DFT results

At the r²SCAN-D4//ωB97X-D3(BJ) level, the gas-phase dissociation CH2FCHF2 → CH2FCF2 + H (parent molecule: 1,1,2-trifluoroethane) (remark: not checked against measurements) shows a ΔE_diss(0 K) of 4.03 eV.
According to r²SCAN+rVV10, HF adsorbed on zinc-blende ZnS(110), with one H2S for each top Zn, a third of them split into SH and H (not dissociated, surface concentration 0.82E14 cm-2) (remark: the surface is metastable, as it has a lower form) has a net atoms-in-molecules (Bader) charge on the adsorbate of -0.08 e and an adsorption-induced vacuum level shift of 0.14 eV.
At the GGA-PBEsol level, diffusion of nitrogen-site sulfur via nitrogen vacancies in NTi (path: the lowest for long-range travel) (remark: a rival form or path lies close; not checked against measurements) shows a migration energy Em at ΔV/V0 = -1.5% (hydrostatic) of 3.691 eV, a migration energy Em at ΔV/V0 = +1.5% (hydrostatic) of 3.528 eV, a lowest migration barrier over all orientations under -2% biaxial strain in the (001) plane of 3.405 eV, a lowest migration barrier over all orientations under +2% biaxial strain in the (001) plane of 2.944 eV, a lowest migration barrier over all orientations with uniaxial stress along [100] giving -1% strain of 3.424 eV and a lowest migration barrier over all orientations with uniaxial stress along [100] giving +1% strain of 3.461 eV.
According to r²SCAN ΔSCF on r²SCAN+rVV10 geometries, a C atom (in CH3; bonded to 3 H, and to Al of the surface; one of 2 alike) of reacted GaMe3 (split into CH3Ga (on Al and N) and 2 × CH3 (on Al)) on bare AlN(10-10) (coverage 1.08 per nm²) (remark: its lab check passed, but had no case like this; other products may be lower) has a C 1s binding energy (referenced to the vacuum level of the adsorbate-free surface, calibrated to one measured line) of 287.79 eV.
At the optB88-vdW on rev-vdW-DF2 geometries level, an ordered monolayer of the carboxylic acid C5H10O2 (R-COOH → RCOO* + ½ H2, R = butyl) on bare Au(111) surface (5.49 molecules per square nanometre, with 2 in the computational cell) (remark: not checked against measurements; noisy by about 0.05 eV; without the herringbone reconstruction) shows a work function of the bare surface of 5.49 eV.
According to PBE0-D3(BJ) on r²SCAN+rVV10 geometries, the reaction Hf-O + CH3OH → Hf-OCH3 + H-O of one molecule with one Hf-O bond in amorphous HfO2 (at one 2.4 Å bond picked for a low transition state, with the attacked Hf bonded to 6 O, and the leaving O to 4 Hf at angles of 88°, 122° and 132° to the bond) (remark: not checked against measurements; a learned potential made the glass; other bonds change too; the search is unsure in glasses with a metal) has a pre-reactive complex energy relative to the separated reactants (free molecule and empty glass) of -0.16 eV.
According to harmonic transition-state theory on RPBE//rev-vdW-DF2, the elementary step cyclo[C(CH)CHCHCHCH]* → cyclo[C(C)CHCHCHCH]* + H* on the Rh(111) surface has a lg(k_fwd/s⁻¹) at 200 °C of 7.5, a lg(k_fwd/s⁻¹) at 300 °C of 8.5, a lg(k_fwd/s⁻¹) at 400 °C of 9.2 and a log₁₀(k_−1/s⁻¹), reverse step, per site with θ = 1 for each reacting adsorbate, T = 300 °C of 8.1.
According to GGA-PBEsol, the solute element Sn at the (0001)-oriented free surface of hexagonal Ru (space group P63/mmc) (close-packed B step with a triangular microfacet, on unreconstructed stepped (01-19) with terraces averaging 10.5 Å wide between alternating A- and B-type steps, one Sn atom every 8.1 Å along the step direction, adsorbed in a terrace fcc hollow) (remark: not checked against measurements; on a coarse k-mesh) has a relative energy (lowest-energy terrace adatom site set to zero) of 0.10 eV.
According to rev-vdW-DF2, the reaction CpH* → (Cp)* + H* on Si-terminated MnP-type RhSi(011) (axes b < a < c) (remark: not checked against measurements) has a reaction energy with each species adsorbed separately of 0.48 eV.
At the HSE06 on r²SCAN geometries level, an In atom (neighbours O at 2.08, 2.09, 2.11, 2.22 and 2.34 Å; nearest metal Ga at 3.13 Å; 2.48 Å from the defect) at an O vacancy (charge +1; the missing O was bonded to 3 In and 1 Zn; nearest metals Zn at 1.8 Å, In at 2.2 Å, In at 2.3 Å, In at 2.5 Å and In at 3.6 Å) in a-InGaZnO (In:Ga:Zn = 5:1:3) (remark: a learned potential made the glass; it may ionize in a larger cell; this form is never the stable one in HSE06) shows an atomic s spin population ρs in the PAW sphere of 0.004 electrons, a p-electron spin moment of the atom within its PAW sphere of 0.001 electrons and a d component of the site-projected spin magnetisation (PAW sphere) of 0.001 electrons.
At the ωB97X-D3(BJ) level, gaseous W(CO)(NO)⁺ (triplet, cation of: carbonyl(nitrosyl)tungsten) (remark: a ground state's spin is unsure) shows a zero-point energy EZP of 0.434 eV, a lowest harmonic vibrational frequency of 94 cm⁻¹ and a highest harmonic vibrational frequency of 2228 cm⁻¹.
At the r²SCAN level, the Frank partial bounding an extrinsic stacking fault in cubic SeZn (space group F-43m) (b = 1/3⟨111⟩, line direction ⟨110⟩, stacking fault on (111), lowest-energy core structure found, dislocation dipole array with core separation 20 Å) (remark: not checked against measurements) shows a minimum bond angle at the Se core of 75 °, a maximum bond angle at the Se core of 159 °, a lower bound of the signed atomic volume change (Voronoi, vs. bulk) at the selenium core of -7.0 % and a max. ΔV/V_bulk of the atomic Voronoi cells at the Se core of 13.5 %.
At the HSE06 ΔSCF on r²SCAN+rVV10 geometries level, a C atom (bonded to 3 H and Si; one of 2 alike) of gaseous bis(dimethylamino)dimethylsilane (SiMe2(NMe2)2) (free molecule) shows an EB(C 1s) (E_vac = 0, calibrated to one experimental line) of 289.60 eV and a C 1s binding energy shift relative to C bonded to 4 H in gas-phase CH4 of -1.24 eV.
At the HSE level, interstitial Au in alpha-Al2O3 (space group R-3c) (net spin 1 μB at charge +2 and 0 μB at charge +1) (remark: the same atoms are lower as another defect; it has rearranged away from the named sites; such energies were too low in their lab check) shows a photon energy of vertical emission on electron capture at charge +2, if radiative of 3.56 eV, a vertical optical transition energy for electron ionization at q = +1 of 6.58 eV, a photon energy of vertical emission on hole capture at charge +1, if radiative of 1.53 eV and an optical ionization energy (vertical) for hole detrapping from charge +2 of 4.55 eV.
At the r²SCAN on r²SCAN+rVV10 geometries level, a Si atom (bonded to F and 3 C) of intact adsorbed SiMe3F on bare Si(100), with buckled dimers (p(2×2)) (coverage 0.85 per nm²) (remark: at best metastable, as a reacted form is lower; less sure, as electrons probably drifted into a level that the hole pulls down) shows a final-state Bader charge of Si, including the core-hole charge of 2.08 e and a change in adsorbate Bader electron population from the ground state to the core-hole state (overestimates electron transfer) of 0.16.
According to r²SCAN+rVV10, the reaction HfCl4 → HfCl3* + Cl* at a full inhibitor layer of butanethiol (bound by BuSH → C4H9* + S* + ½ H2; 2.7 per nm²), less one molecule per cell, on clean W(110) surface (1.48 nm² periodic slab model) (remark: an unconfirmed saddle) has a transition-state Hf–Cl distance (reacting atoms) of 2.91 Å and a transition-state Cl–W distance (reacting atoms) of 2.93 Å.